formula; functional; remark; result
scandium phosphide contact to 6H-SiC(0001); DFT (r2SCAN); -; interface energy per unit area 1.94 J m⁻²
Pmmn Cu₃Al(100) on I4₁/amd tin(100); r²SCAN+rVV10; -; "interface separation energy 1.75 J m⁻²; d_min (film–substrate) 2.61 angstrom; CPD 0.89 eV"
BaSn₀.₇₅Ti₀.₂₅O₃/strontium stannate heterostructure, strained to LaInO₃ (001); a dielectric-dependent hybrid with spin–orbit coupling; -; "valence band offset Ev(BaSn₀.₇₅Ti₀.₂₅O₃) − Ev(SrSnO₃) 0.260 eV; calculated band gap Eg of BaSn₀.₇₅Ti₀.₂₅O₃ 4.179 eV; calculated band gap Eg of SrSnO₃ 3.935 eV"
amorphous Lu0.6B0.4O1.5 on GaN; r²SCAN with hybrid band edges; "a learned potential made the glass; this method failed a lab check: barrier for electrons"; electron barrier height 2.671 eV
Al0.5625Ga0.4375P0.6875Sb0.3125/ZnS0.25Se0.625Te0.125 on Ge(110); HSE06 with spin–orbit coupling; this method failed a lab check: barrier for electrons; conduction band offset Ec(ZnS₀.₂₅Se₀.₆₂₅Te₀.₁₂₅) − Ec(Al₀.₅₆₂₅Ga₀.₄₃₇₅P₀.₆₈₇₅Sb₀.₃₁₂₅) -0.172 eV
Fm-3m CaF2(110) on Fm-3m ZrN(100); r²SCAN+rVV10; "carriers leaked into the film; this method missed its lab check"; static dielectric constant ε⊥ of the film perpendicular to its plane 6.96
P3̄m1 Sb₂Te(0001) on P4₂/mnm iron trigallide (111); r²SCAN+rVV10; this method failed a lab check: work of separation; interface separation energy 1.38 J m⁻²
monolayer WS2 on As(0001); r²SCAN+rVV10; -; "ideal work of separation (unrelaxed) 0.264 J m⁻²; interlayer spacing at the contact 3.403 angstrom; contact work function 4.535 eV; shift of the vacuum level caused by the 2D overlayer -0.086 eV"
R-3m YOF(0001) on P-1 Bi4O7(010); r²SCAN+rVV10; -; "interface separation energy 0.29 J m⁻²; d_min (film–substrate) 2.98 angstrom; potential step due to the interface dipole 0.14 eV"
yttrium monosilicide contact to boron phosphide (110); r²SCAN with HSE06 band edges; "this method failed a lab check: a barrier's change between two contacts on one III–V crystal; this method failed a lab check: a barrier's change between two nitrides or other such compounds on Si or Ge"; "Schottky barrier Φn 1.48 eV; Schottky barrier Φp 0.47 eV"
zinc fluoride (110)–CuAu(101) interface; r²SCAN+rVV10 with HSE06 band edges; -; Schottky barrier Φn 1.44 eV
crystalline Zr₃HfC₄ on a hafnium silicate substrate, with 2 O/nm² at the interface; DFT (r2SCAN); "a learned potential made the glass; this method failed its lab check"; gate electrode EWF 3.834 eV
Pnma lanthanum yttrium oxide (110) on I4̄2d zinc silicon arsenide (100); r²SCAN+rVV10; -; "interface separation energy 1.46 J m⁻²; d_min (film–substrate) 1.65 angstrom; potential step due to the interface dipole -2.29 eV"
Cc dicopper tin trisulfide (010) on F4̄3m indium arsenide (110); r²SCAN+rVV10; -; "interface separation energy 0.68 J m⁻²; d_min (film–substrate) 2.34 angstrom; potential step due to the interface dipole 0.85 eV"
Fm3̄m nickel(111) on R3̄m yttrium oxyfluoride (0001); r²SCAN+rVV10; this method failed a lab check: work of separation; interface separation energy 0.55 J m⁻²
Pm3̄m TbMg(100) on P6₃/mmc PtSn(101̄0); r²SCAN+rVV10; -; "interface separation energy 2.98 J m⁻²; d_min (film–substrate) 2.72 angstrom; CPD -1.61 eV"